Calculated properties

tetragonal HfCoNiSi2 (I-4m2)
functional: PW91
remark: doubtful: it includes the strain energy of another functional's geometry
enthalpy of formation: -0.70 eV atom⁻¹

trigonal SbB2P3 (P3m1), using the GaB2P3 cell parameters
functional: DFT-r2SCAN
D(E) averaged from about 0.2 eV below to about 0.2 eV above E_F: 0.317 states/eV per atom

trigonal ordered Sc0.5Al0.5N (P3m1), at 3 GPa
functional: DFT (LDA)
average electronic part of the relative permittivity: 5.930

TiSSe, sheet
functional: DFT (LDA)
mean nearest-neighbour distance: 2.422 angstrom
thickness between the outermost atoms: 2.967 angstrom
lattice parameter a: 3.372 angstrom
average of the 6 shortest interatomic distances from the Ti site: 2.450 angstrom

ZrIn3N4 (Pm-3m)
functional: DFT-r2SCAN
lowest ω_opt(Γ) (< 0 if imaginary): 122.8 cm-1

orthorhombic TaW3Si3Ge (Pmm2), -2.4% (100) biaxial strain, out-of-plane dimension fixed
functional: DFT-PBEsol
mean nearest-neighbour distance: 2.563 angstrom
shortest Ta nearest-neighbour distance: 2.617 angstrom
distance from Ta to its farthest first-shell neighbor: 2.903 angstrom

monoclinic TiGeSiO6 (P2), -3% strain applied along the [010] axis
functional: GLLB-SC
calculated band-gap energy: 6.94 eV

tetragonal NaBiF2Cl2 (P4mm)
functional: SevenNet-l3i5 (machine-learned potential)
remark: without LO-TO splitting
maximum zone-center phonon frequency (no LO-TO splitting): 307 cm-1